Relaxed structures from a DFT study of interstitial O near the interface of Al2O3 on As-terminated In0.5Ga0.5As(001)

They can include metastable forms and reference structures, such as a clean host or a free molecule. Learned potentials proposed many of the starting structures, and made any amorphous part.

A periodic cell (Al116As112Ga48H8In48O163, charge -2), relaxed in HSE06:
495
Lattice="11.849 11.7451 0 -11.849 11.7451 0 -0.5169 -0.4714 31.2563" pbc="T T T"
As 4.195 4.733 0.235
As -3.734 7.77 0.247
As -10.927 12.453 0.246
As 0.977 12.546 0.233
As -3.886 13.803 0.213
As 7.964 13.888 0.196
As 4.2 16.501 0.174
As -1.206 4.825 0.331
As 0.664 6.504 0.332
As -3.721 19.488 0.284
H 5.289 5.767 0.448
As -1.197 16.573 0.368
H 5.294 17.534 0.394
As 0.667 18.241 0.441
As -8.383 9.362 0.633
As -2.228 9.704 0.628
As 9.613 9.697 0.647
As 3.474 9.382 0.677
In -0.049 2.771 1.532
In -6.059 8.737 1.547
In 5.798 8.723 1.573
Ga -9.185 11.481 1.622
Ga 2.667 11.505 1.638
In -0.047 14.524 1.577
In 5.746 14.7 1.625
Ga -3.311 11.75 1.736
Ga 8.539 11.771 1.722
In -6.106 14.695 1.661
Ga 2.583 5.749 1.829
Ga -2.821 5.916 1.83
In -0.105 8.559 1.805
Ga 2.635 17.479 1.854
Ga -2.829 17.671 1.858
In -0.131 20.341 1.857
As -7.716 13.068 3.007
As 4.142 13.087 3.009
As -4.466 4.414 3.095
As -1.761 13.138 3.111
As 10.088 13.153 3.095
As -4.453 16.146 3.113
As 4.168 7.189 3.162
As -4.596 10.181 3.198
As 7.263 10.191 3.198
As 4.189 18.945 3.167
As 1.414 4.135 3.258
As 1.372 10.122 3.277
As 1.437 15.885 3.281
As 1.396 21.867 3.298
As -1.697 7.301 3.465
As -1.69 19.033 3.501
In 11.581 11.615 4.644
In -6.191 11.667 4.637
In 5.662 11.671 4.633
Ga -3.155 14.571 4.596
Ga 8.686 14.581 4.579
In -0.137 5.65 4.74
In 5.706 5.717 4.665
Ga 2.796 8.641 4.665
In -0.267 11.605 4.656
Ga -9.006 14.483 4.656
Ga 2.857 14.48 4.675
In 5.716 17.464 4.672
Ga 2.804 20.377 4.682
Ga -3.192 8.745 4.75
Ga 8.657 8.75 4.758
In -0.12 17.392 4.768
As -1.819 4.24 6.148
As -4.562 7.218 6.148
As -7.719 10.155 6.138
As 4.126 10.158 6.129
As -10.432 13.033 6.102
As 1.421 13.026 6.109
As -4.532 13.095 6.09
As 7.321 13.103 6.081
As -4.569 18.961 6.145
As 4.172 4.206 6.151
As 1.443 7.173 6.157
As -1.811 10.177 6.2
As 10.043 10.185 6.196
As -1.812 15.978 6.162
As 4.181 15.958 6.162
As 1.453 18.92 6.18
In -0.177 2.768 7.577
Ga -3.178 5.745 7.609
Ga 2.786 5.69 7.602
In -0.188 8.646 7.609
In -6.131 8.692 7.631
In 5.712 8.695 7.627
Ga -9.095 11.586 7.627
Ga -3.183 11.642 7.619
Ga 2.76 11.582 7.633
Ga 8.669 11.652 7.612
In -6.096 14.514 7.645
In -0.17 14.506 7.59
In 5.763 14.513 7.647
Ga 2.796 17.438 7.619
Ga -3.181 17.491 7.61
In -0.188 20.402 7.613
As 1.397 4.245 9.063
As -4.524 4.278 9.102
As -1.806 7.197 9.089
As 4.131 7.17 9.058
As -10.451 10.12 9.102
As 1.398 10.109 9.1
As -4.526 10.158 9.092
As 7.323 10.166 9.081
As -7.714 13.048 9.103
As 4.146 13.047 9.103
As -1.782 13.067 9.072
As 10.067 13.077 9.065
As -4.534 16.023 9.104
As 1.405 15.989 9.071
As -1.809 18.95 9.085
As 4.141 18.919 9.073
Ga -3.13 2.803 10.537
In -0.232 5.681 10.542
Ga 2.76 8.596 10.548
Ga -3.139 14.542 10.532
In -0.231 17.433 10.534
Ga 2.765 20.355 10.548
Ga 2.757 2.789 10.553
In 5.687 5.729 10.584
Ga -3.168 8.684 10.576
Ga 8.682 8.701 10.571
In -6.109 11.597 10.597
In -0.201 11.591 10.559
In 5.752 11.601 10.603
In 11.643 11.603 10.556
Ga 2.775 14.536 10.555
In 5.698 17.466 10.586
As 1.357 1.367 12.017
As 1.351 7.138 12.006
As -4.549 7.192 12.028
As -7.676 10.045 11.995
As 4.18 10.03 11.979
As -4.497 13.115 12.025
As 1.38 13.099 12.004
As 7.364 13.126 12.025
As -1.78 15.944 12.039
As 1.356 18.892 11.994
As -4.564 18.967 12.015
As -1.77 4.194 12.056
As 4.106 4.233 12.062
As -1.784 10.145 12.052
As 10.065 10.162 12.053
As 4.129 15.973 12.072
Ga -9.073 11.571 13.326
Ga 2.8 11.554 13.316
Ga -3.197 5.667 13.444
Ga -3.207 17.439 13.405
Ga 2.65 5.648 13.517
In -0.209 8.618 13.508
Ga -3.113 11.685 13.512
Ga 8.749 11.713 13.526
In -6.077 14.559 13.545
Ga 2.665 17.406 13.495
In -0.196 20.38 13.494
In -0.203 2.768 13.646
In -6.106 8.628 13.59
In 5.745 8.653 13.611
In -0.19 14.511 13.596
In 5.796 14.559 13.573
As -10.441 10.213 14.826
As 1.405 10.212 14.802
As 4.185 12.923 14.793
As -7.719 12.977 14.802
As -1.894 7.124 14.895
As 4 7.124 14.922
As -4.464 10.223 14.93
As 7.384 10.274 14.931
As -1.889 18.877 14.859
As 4.003 18.873 14.93
As -4.568 16.146 15.032
As -4.528 4.367 15.085
As -1.742 13.061 15.142
As 1.372 15.964 15.12
As -1.759 1.33 15.201
As 1.35 4.231 15.173
Ga -9.011 8.844 16.306
Ga 8.764 8.758 16.317
Ga 2.854 8.867 16.28
Ga -3.107 8.722 16.375
In -6.26 11.506 16.387
Ga -9.084 14.248 16.435
Ga 2.804 14.23 16.353
Ga -3.197 14.653 16.449
In -0.38 5.765 16.543
In 5.696 11.605 16.506
In 5.487 17.435 16.54
In -0.351 17.498 16.462
Ga -3.213 2.88 16.614
In 5.501 5.733 16.56
In -11.949 11.493 16.616
In -0.101 11.48 16.597
As 0.74 7.967 17.493
As 6.579 7.963 17.536
As 0.711 19.697 17.491
As -5.29 7.895 17.621
H -3.472 12.067 17.741
As 2.115 12.287 17.727
As 4.606 15.22 17.651
As -7.303 15.3 17.738
As -9.724 12.265 17.77
As -4.585 13.1 17.755
As -1.211 9.441 17.933
As -7.172 9.556 17.897
As 4.677 9.575 17.859
H 8.434 12.088 17.949
As -1.225 21.191 17.918
As 7.311 13.112 18.035
As -1.929 16.213 18.188
As -1.914 4.533 18.341
H 1.067 7.689 18.946
H 1.03 19.393 18.949
Al 2.914 15.731 19.197
Al 3.006 3.992 19.445
O 1.244 16.412 19.596
O -2.307 11.467 19.735
O 1.41 4.711 19.789
Al -0.25 15.436 19.8
O -4.979 17.645 19.834
O 0.04 1.987 19.916
Al -0.153 3.77 19.938
Al 6.968 7.849 19.945
O 9.689 11.443 19.882
O -0.042 13.667 19.864
O 3.551 17.301 19.857
Al -3.228 17.412 19.939
Al 1.593 12.854 20.008
Al -3.337 5.694 20.108
O -5.125 5.857 20.128
Al -5.069 7.794 20.073
Al -10.249 12.808 20.071
O 6.992 9.62 20.226
Al -4.443 13.473 20.184
O -4.975 9.576 20.291
O -7.355 12.112 20.315
O 4.628 12.075 20.296
Al -1.479 12.769 20.445
O 2.807 14.304 20.395
O -3.021 19.15 20.389
Al -1.395 1.077 20.519
O -2.639 2.381 20.517
O -3.173 7.473 20.52
Al -3.574 10.649 20.545
O -2.762 14.039 20.491
O -9.086 14.255 20.544
O 3.822 5.199 20.566
Al -6.288 10.809 20.64
Al 8.425 10.61 20.665
Al 5.718 10.834 20.732
Al 7.501 13.548 20.685
O -5.792 14.531 20.728
Al 2.055 17.688 20.71
Al -7.39 13.715 20.788
Al 4.459 13.663 20.822
O 6.025 14.564 20.819
Al 5.051 17.523 20.804
Al 5.47 5.769 20.878
O -4.776 11.898 20.938
Al 2.132 5.871 21.075
O -6.647 7.54 21.092
O 5.472 7.524 21.134
O 7.211 11.848 21.157
O -10.602 11.643 21.314
O 1.211 11.708 21.261
O 2.629 7.55 21.432
O 2.394 19.297 21.377
O -0.707 15.522 21.563
O -3.088 16.632 21.553
O -0.593 3.86 21.693
O -2.976 4.965 21.691
O 0.401 6.409 21.674
Al -1.979 8.293 21.657
Al -1.825 19.724 21.673
O -0.273 8.96 21.787
O -0.261 18.348 21.755
O -2.699 9.914 21.894
O -0.279 20.741 21.866
Al 4.141 8.322 22.043
Al -7.916 8.38 22.043
O 9.159 9.647 21.956
O -7.218 10.076 22.028
Al -2.528 14.992 22.002
O 4.433 16.412 22.048
Al -2.429 3.296 22.07
O 4.75 10.026 22.063
O -1.196 0.895 22.25
O -1.27 12.561 22.22
O 1.808 16.767 22.218
Al 0.693 10.473 22.324
Al 1.066 7.904 22.404
Al -11.188 10.441 22.383
O -5.603 16.871 22.395
O 7.835 14.172 22.525
O -7.474 14.436 22.516
Al -5.702 15.07 22.484
Al 5.883 15.343 22.474
Al 0.958 19.585 22.48
O 2.053 4.845 22.567
O 4.281 14.088 22.573
O -4.084 14.303 22.636
Al 0.052 16.811 22.557
Al 0.249 5.026 22.745
Al 2.955 15.418 22.689
Al 2.75 3.303 22.899
Al -3.909 17.511 22.871
O -5.207 5.146 23.011
O -2.358 7.234 23.044
O 1.945 9.448 23.02
O -2.755 18.869 23.043
Al -3.65 5.943 23.064
O -9.917 9.368 23.082
Al -0.27 13.777 23.141
Al -2.058 10.933 23.204
O 1.374 14.519 23.195
Al -0.373 1.917 23.345
O 1.287 2.509 23.38
Al 9.656 10.447 23.422
Al 4.766 10.906 23.649
Al -7.092 11.02 23.578
O -1.733 14.719 23.644
O -1.712 3.025 23.746
O -7.739 7.741 23.727
O 4.032 7.741 23.761
O -0.382 10.797 23.782
O -5.966 12.551 23.762
O 5.925 12.329 23.868
Al 7.49 13.141 23.926
O -0.495 22.419 23.86
O 8.462 11.613 23.998
O -3.373 11.824 23.96
Al -4.374 13.267 24.022
O 1.125 7.425 24.149
O 1.228 18.967 24.141
O 3.531 12.2 24.151
O -8.311 12.296 24.161
O -4.566 7.277 24.326
O -5.719 10.062 24.319
Al 4.649 13.617 24.35
O 6.137 14.795 24.251
O -5.751 14.98 24.338
O -3.525 16.537 24.345
O -0.433 16.9 24.291
O 6.051 9.828 24.437
O -0.307 5.191 24.459
O -2.694 9.564 24.519
Al -7.2 13.722 24.495
O -4.886 18.544 24.511
O -3.299 4.996 24.581
Al -9.255 8.516 24.593
Al 2.511 8.634 24.576
O 3.304 15.256 24.571
O 3.236 3.31 24.695
Al -6.321 7.257 24.719
Al -2.857 7.838 24.656
O 8.911 9.292 24.673
Al -3.177 19.297 24.719
Al -5.1 4.664 24.834
O 0.183 13.239 24.786
Al 5.246 7.18 24.896
O -8.08 9.983 24.855
O 3.711 9.965 24.949
Al -4.121 10.473 24.868
Al -1.893 16.013 24.856
O 0.03 1.377 25.001
Al -1.769 4.269 24.995
Al 7.59 10.408 24.995
Al 1.645 14.324 25.049
Al -5.23 16.566 25.078
Al 1.558 2.349 25.271
O 4.938 5.482 25.33
Al -0.034 11.62 25.302
O 5.229 17.326 25.262
Al -11.978 11.458 25.394
Al 0.87 17.634 25.372
Al 0.665 6.348 25.494
Al -8.815 11.437 25.699
Al 3.003 11.53 25.706
O 7.956 13.393 25.728
O -3.934 13.463 25.797
Al 3.749 16.49 25.79
Al 3.446 4.642 25.896
O -1.909 7.19 25.924
Al -6.503 9.879 25.946
O 2.337 5.959 26.04
O -10.496 10.758 25.963
O 1.358 10.831 25.975
O 2.572 17.727 25.954
O -2.292 18.634 26.017
Al 5.23 9.836 26.081
O 1.031 15.628 26.126
O 2.471 13.2 26.207
O 4.949 13.726 26.203
O -6.497 8.141 26.284
O 2.088 8.462 26.32
O -9.348 13.018 26.345
O -6.878 13.721 26.294
O 2.232 20.217 26.342
O 1.063 3.592 26.354
O 5.214 8.087 26.418
O -1.377 11.979 26.445
O -1.951 15.237 26.439
O -1.917 3.405 26.51
O -4.68 10.257 26.52
O 10.344 11.786 26.495
Al -2.317 1.654 26.611
O -5.007 4.135 26.576
O 7.007 10.285 26.644
Al -2.328 13.491 26.597
Al 6.588 14.131 26.601
Al -5.275 14.186 26.713
O -5.028 15.946 26.72
O -7.388 11.108 26.876
O 4.354 11.155 26.936
O 0.335 18.392 26.938
Al -1.212 19.26 27.209
O -0.7 20.971 27.25
O 0.302 6.746 27.301
O -0.669 9.401 27.397
Al 1.15 9.657 27.388
O 3.562 15.674 27.404
Al 1.138 21.308 27.357
O 3.552 3.842 27.504
Al 2.195 7.093 27.543
Al -1.47 7.822 27.472
Al 3.556 13.866 27.454
Al 2.195 18.756 27.461
Al -8.305 13.767 27.572
Al 1.175 15.486 27.895
Al -6.608 7.662 27.999
Al 10.617 10.799 27.984
Al -1.109 11.035 27.976
Al 1.135 3.589 28.08
Al -4.041 10.035 28.148
Al -5.059 4.896 28.155
Al 5.211 7.637 28.151
O -3.246 8.459 28.209
Al -2.137 3.696 28.34
O -5.191 6.65 28.349
O 3.82 6.559 28.332
Al 7.641 10.054 28.289
O 6.93 13.812 28.293
Al -2.113 15.506 28.299
Al -5.074 16.613 28.348
O 3.89 18.321 28.252
O -2.45 1.916 28.399
O 8.327 8.501 28.425
O -11.393 11.083 28.413
O 0.57 11.27 28.405
O -2.44 13.728 28.372
O -4.916 13.807 28.374
O 6.586 6.592 28.482
Al -7.043 11.193 28.631
O -2.736 11.177 28.629
O 1.901 13.97 28.568
O -0.437 15.909 28.613
O 1.897 2.075 28.695
O -0.482 4.144 28.666
O -3.391 4.915 28.69
O 1.885 8.595 28.684
O 9.033 11.123 28.693
Al 4.776 11.357 28.669
O -3.361 16.692 28.747
O 1.757 17.075 28.682
O 1.793 20.187 28.671
O 1.761 5.171 28.8
O -7.103 9.175 28.793
O 4.763 9.206 28.845
O -1.496 18.55 28.828
O -1.589 6.783 28.925
O -5.216 11.144 28.944
O -7.335 13.052 28.922
O 4.484 13.201 28.86
Al 3.683 16.676 28.941
Al 3.61 4.885 29.009
Al -0.022 5.853 29.033
O 6.55 11.262 29.039
Al -3.425 6.845 29.101
Al 8.002 12.599 29.149
O 5.491 15.933 29.124
Al -3.401 18.631 29.096
O -8.843 11.025 29.171
Al -3.836 12.571 29.15
O -6.381 15.844 29.236
O 3.07 11.159 29.312
Al -0.024 17.547 29.251
Al -10.28 12.155 29.369
Al 1.643 12.334 29.382
Al -8.759 9.272 29.576
Al 5.749 14.2 29.587
Al 3.141 9.39 29.652
Al -6.128 14.104 29.669
H -2.375 9.491 30.447
H -2.36 21.179 30.467
